Simulation summary

Formula & Symmetry & Case & Theory & Remark & Result \\
\hline
otherwise clean InP(001)-2×4 with mixed dimers & - & reaction AsH2C(CH3)3(g) + CH3* → AsHC(CH3)3* + CH4(g) (exchange with a surface group; the molecule's H atom bonds to the surface group's C atom, and the rest of the molecule stays on the surface) at a surface In atom, a neighbouring P bears H, 2.77 nm² cell & RPBE//r2SCAN+rVV10 & not checked against measurements; a higher saddle may lie on the way; the barrier may be largely the molecule's release from another site & surface reaction barrier from the adsorbed reactant, E$_{act}$ 1.73 eV; energy of the transition state above the separated reactants 1.80 eV; reverse barrier height with respect to the products in their adsorbed state 2.22 eV; energetic span δE, max(E$_{j}$ − E$_{i}$) with state j after state i, desorption included 1.80 eV \\
gaseous SiCl3(NHMe) & - & name: trichloro(methylamino)silane & binary-encounter-Bethe (BEB) theory on Hartree-Fock orbitals with an ωB97M-V threshold & not checked against measurements & Maxwell-averaged electron ionisation rate coefficient ⟨σv⟩ at T$_{e}$ = 2 eV 2.4e-16 m³/s; Maxwell-averaged electron ionisation rate coefficient ⟨σv⟩ at T$_{e}$ = 3 eV 2.4e-15 m³/s; Maxwell-averaged electron ionisation rate coefficient ⟨σv⟩ at T$_{e}$ = 5 eV 1.8e-14 m³/s; Maxwell-averaged electron ionisation rate coefficient ⟨σv⟩ at T$_{e}$ = 10 eV 1e-13 m³/s \\
CuAu-I ordered InGaAs2 & P-4m2 & interstitial Cl, an ordered alloy, in the lowest form on its migration path & HSE06 & a rival form or path lies close; not checked against measurements & algebraically smallest eigenvalue of P$_{ij}$, the elastic dipole tensor, in the +1 charge state with E$_{F}$ at the valence-band edge (positive if the crystal expands) 5.3 eV; middle of the three eigenvalues of the elastic dipole P, charge state q = +1, Fermi level pinned at the VBM, P > 0 for expansion 6.4 eV; P$_{1}$ in the +1 charge state for E$_{F}$ = E$_{v}$ (elastic dipole principal values ordered P$_{1}$ ≥ P$_{2}$ ≥ P$_{3}$, positive for dilatation of the crystal) 20.1 eV \\
bare TiN(100) vs. amorphous SiO$_{2}$ (4.1 OH nm⁻²) & - & initial uptake of bis(ethylbenzene)molybdenum after the inhibitor butanethiol (100 Pa; a full layer wherever it stays), p$_{precursor}$ = 10 Pa & transition-state theory on rev-vdW-DF2//r2SCAN+rVV10 (no better than guessing on published processes) & this method missed its lab check on sticking probabilities; first steps on ideal surfaces, not a film's selectivity; one patch of a glass that a learned potential made; the limits are for a further step that takes 1 s or no time; the slab has a lower form; this approach missed its lab check on selectivity; uptake on SiO2 is rough; uptake on TiN(100) is rough & lower limit of log10(uptake rate on TiN(100) / uptake rate on SiO$_{2}$) at 150 °C -47.9; lower limit of log10(uptake rate on TiN(100) / uptake rate on SiO$_{2}$) at 250 °C -38.8; lower limit of log10(uptake rate on TiN(100) / uptake rate on SiO$_{2}$) at 350 °C -32.5; upper limit of log10 of the uptake rate on TiN(100) over that on SiO$_{2}$ at 150 °C -45.6; upper limit of log10 of the uptake rate on TiN(100) over that on SiO$_{2}$ at 250 °C -34.2; upper limit of log10 of the uptake rate on TiN(100) over that on SiO$_{2}$ at 350 °C -26.5 \\
bare TiN(100) versus amorphous Si3N4 with 4.3 NH2 and 4.3 NH per nm² & - & initial uptake of SiH2I2 with no inhibitor, precursor at 10 Pa & transition-state theory on optB88-vdW//r2SCAN+rVV10 (no better than guessing on published processes) & r2SCAN+rVV10 missed its lab check on sticking probabilities; first steps on ideal surfaces, not a film's selectivity; one patch of a glass that a learned potential made; the limits are for a further step that takes 1 s or no time; the slab has a lower form; this approach missed its lab check on selectivity; uptake on TiN(100) may be too high & lower limit of log10(uptake rate on TiN(100) / uptake rate on Si$_{3}$N$_{4}$) at 550 °C -0.6; upper limit of log10 of the uptake rate on TiN(100) over that on Si$_{3}$N$_{4}$ at 550 °C 2.7 \\
β-Si$_{3}$N$_{4}$ & - & pair made of H in an interstitial position and a Ge dopant on a Si site ($\mathrm{H_{i}}$–$\mathrm{Ge_{Si}}$), defect charge +1, C1 point symmetry & PBEsol at r2SCAN's lattice & - & length of the defect's H-N bond 1.106 angstrom; H...N separation between the hydrogen of the defect and the closest acceptor it points towards 1.575 angstrom \\
amorphous Ga-Zn-O with Ga:Zn = 5:1 & - & Ga atom (neighbours O at 1.82, 1.89, 1.91 and 1.92 Å; nearest metal Ga at 3.11 Å; 1.91 Å from the defect) at an O vacancy (charge +2; the missing O was bonded to 4 Ga; nearest metals Ga at 1.9 Å, Ga at 2.1 Å, Ga at 2.2 Å, Ga at 2.4 Å and Ga at 3.6 Å) & r²SCAN & such values missed their lab check; a learned potential made the glass & C_Q(⁷¹Ga) -20.8 MHz; EFG asymmetry parameter η 0.31 \\
0.50 ML O/Mo(110) in the (2×1) phase (3-fold hollow sites) & - & H2 adsorbed, 1.12 nm² surface unit cell, gas-phase pressure of 10 Pa & transition-state theory on optB88-vdW//r2SCAN+rVV10 & not checked against measurements & log10(equilibrium coverage) of the molecularly adsorbed species at 250 °C, as a fraction of sites and with reactions neglected -10.8 \\
organosilica glass (SiCOH) with equimolar CH3 and Si (model composition Si$_{22}$C$_{22}$O$_{33}$H$_{66}$) & - & reaction Si-CH3 + HCl → Si-Cl + CH4 of one molecule with one Si-CH3 bond, a single 1.84 Å bond, picked for its low TS energy, between the attacked Si (bound to 3 O, 1 C) and the leaving C (bound to 3 H, 1 Si, angles to the bond 111°, 111°, 112°) & transition-state theory on r2SCAN+rVV10 & not checked against measurements; the glass is a bond-switching model; may be several orders of magnitude too high; no tunnelling or back reaction & log10 rate coefficient (s⁻¹, molecule already at the bond, 25 °C) -16.5; log10 of the reaction rate per bond in s⁻¹ at 25 °C, in equilibrium with the gas at 1 bar -16.6 \\
Ru(0001) (clean surface) & - & reaction Hf(MeCp)2Me(OMe) → C14H19HfO* + H* (by C-H scission; Hf(MeCp)2Me(OMe) = methoxo(methyl)bis(methylcyclopentadienyl)hafnium) at a full inhibitor layer of pyridine (bound by pyridine → pyridine*; 2.5 per nm²), 1.57 nm² of surface per supercell & r2SCAN+rVV10 & the inhibitors move aside, over an unknown barrier & interatomic distance between the reacting carbon and hydrogen atoms at the transition state 1.57 angstrom; interatomic distance between the reacting hydrogen and ruthenium atoms at the transition state 1.64 angstrom; interatomic distance between the reacting carbon and ruthenium atoms at the transition state 2.34 angstrom \\
formation of the C$_{2}$H$_{4}$⁺/YCl$_{3}$⁻ ion pair in electron collisions with free YCl$_{3}$(C$_{2}$H$_{4}$) molecules & - & - & PBE0-D3(BJ)//ωB97X-D3(BJ) & not checked against measurements & reaction threshold energy from thermochemistry at 0 K 9.47 eV \\
InGaZnO4 & P2/m & vacancy of Ga next to interstitial H, with its cations ordered, net spin 1 μB at charge +1 and 0 μB at charge 0 & r2SCAN + one-dimensional multiphonon theory with HSE06 coupling & one charge is never the lowest (negative U); the spin is unsure; from an extrapolated curve; other routes probably dominate; such values missed their lab check badly, and real capture can be far faster & electron capture cross section by direct multiphonon emission at 300 K for the defect in charge state +1 5.7e-18 cm² \\